DFT results

## Ga4 Ni1 Tm1 (Cmcm)
DFT-r2SCAN results
elastic constant C$_{11}$: 175 GPa
elastic constant C$_{12}$: 51.5 GPa
elastic constant C$_{13}$: 87.4 GPa
elastic constant C$_{22}$: 198 GPa
elastic constant C$_{23}$: 62.0 GPa
elastic constant C$_{33}$: 148 GPa

## olivine ferric orthophosphate
r2SCAN+U results
convex hull distance ΔE$_{hull}$: 9 meV/atom
volumetric mass density: 3.77 g/cc
observed: density = 3.69 g/cm³ (η, crystal structure)

## Cs1 H5 Rb2 Zn1 (I4/mcm)
DFT-r2SCAN results
ΔE(VB1–VB2): 1.03 eV

## hexagonal YbCu$_{5}$
DFT-r2SCAN results
N(E$_{F}$): 0.64 per eV per atom

## NiPd3As8 (R-3)
DFT-r2SCAN results
absorption cross section per unit volume of a small sphere in water from 400 to 700 nm: 8.3 μm²/μm³
absorption cross section per unit volume of a small sphere in water from 700 to 1350 nm: 2.7 μm²/μm³

## Mg1 Mn3 Te4 (P$\bar{4}$m2)
r2SCAN+rVV10 results
elastic constant C$_{11}$: 59.9 GPa
elastic constant C$_{12}$: 27.3 GPa
elastic constant C$_{13}$: 36.5 GPa
elastic constant C$_{33}$: 51.7 GPa
elastic constant C$_{44}$: 16.5 GPa
elastic constant C$_{66}$: 7.7 GPa

## Lu1 Pd3 (Pm$\bar{3}$m)
DFT-r2SCAN results
remark: metallic, and in good metals electrons carry most of the heat
Pugh ratio (K/G): 2.61
speed of longitudinal sound waves: 4.27 km/s
transverse acoustic velocity: 2.15 km/s
Debye velocity: 2.41 km/s
Debye characteristic temperature: 281 K
minimal lattice thermal conductivity (k$_{min}$): 0.73 W/(m K)

## Ca3 Mg1 Te8 Y3 (R$\bar{3}$m)
r2SCAN+rVV10 results
shortest Mg–Te bond length: 3.03 angstrom
shortest Y–Te bond length: 3.07 angstrom
shortest Ca–Te bond length: 3.12 angstrom

## Al5 Au2 Sr1 (Immm)
DFT-r2SCAN results
E$_{f}$: -0.50 eV per atom

## Ca2 In1 Rh3 (R$\bar{3}$m)
DFT-r2SCAN results
worst-axis ρ$_{0λ}$: 16.9 ×10⁻¹⁶ Ω m²

## O6 S1 Zr1 (Pnma)
DFT-r2SCAN results
m*$_{h}$,b: 1.0 m_e

## Tl2Ag2SnTe4 (Fmm2)
r2SCAN+rVV10 results
mean atomic volume: 30.7 Å³/atom

## Ga2 Ru1 Y6 (P$\bar{6}$2m)
DFT-r2SCAN results
E$_{f}$: -0.44 eV per atom

## Ge1 In3 Sc4 (Pmm2)
DFT-r2SCAN results
E$_{f}$: -0.53 eV per atom

## Br1 Ca1 Se1 (C2/m)
r2SCAN+rVV10 results
m$_{e}$* (⊥ bc): 0.14 m_e
m$_{e}$* along c: 7.6 m_e

## Au2 Ga6 Pd1 (Immm)
DFT-r2SCAN results
imaginary part of the interband dielectric function at 0.5 eV: 46
imaginary part of the interband dielectric function at 0.75 eV: 38
imaginary part of the interband dielectric function at 1 eV: 29
imaginary part of the interband dielectric function at 1.25 eV: 20
imaginary part of the interband dielectric function at 1.5 eV: 16
imaginary part of the interband dielectric function at 2 eV: 15

## ZrMn5Al7 (Cm)
DFT-r2SCAN results
plasma energy ħω_p: 1.45 eV
rms band velocity at the Fermi level: 1.47 ×10⁵ m/s
product of resistivity and mean free path: 37.0 ×10⁻¹⁶ Ω m²
lowest free-carrier plasma energy: 1.31 eV
plasma frequency along the direction where it is highest: 1.57 eV
ρλ product along the best axis: 33.4 ×10⁻¹⁶ Ω m²

## Ge2 In3 Pt1 Sc3 (P$\bar{6}$2m)
DFT-r2SCAN results
imaginary part of the interband dielectric function at 3 eV: 20
imaginary part of the interband dielectric function at 5 eV: 9.2

## Cu$_{5}$(NH$_{3}$)$_{4}$(CN)$_{6}$ (P2$_{1}$/c)
r2SCAN+rVV10 results
effective electron mass in the b direction: 33 m_e

## Ba4 Sb4 Si1 (P4$_{2}$/nmc)
r2SCAN+rVV10 results
convex hull distance ΔE$_{hull}$: 33 meV/atom
E$_{coh}$ per atom: 3.82 eV per atom
volumetric mass density: 5.04 g/cc
formation energy per atom including spin-orbit coupling: -1.057 eV per atom

## Cr(NH$_{3}$)$_{2}$HP$_{2}$O$_{7}$·3H$_{2}$O (P$\bar{1}$)
r2SCAN+U+rVV10 results
computed smallest direct band-gap energy E$_{g}$,dir: 4.26 eV

## ScVMn4 (R3m)
DFT-r2SCAN results
absorption cross section per unit volume of a small sphere in water from 400 to 700 nm: 14 μm²/μm³
absorption cross section per unit volume of a small sphere in water from 700 to 1350 nm: 4.1 μm²/μm³

## Bi1 Pd3 Sn4 Sr2 (P$\bar{4}$m2)
DFT-r2SCAN results
E$_{f}$: -0.58 eV per atom

## Na2BiAsSe4 (P2/m)
r2SCAN+rVV10 results
average electron effective mass: 0.19 m_e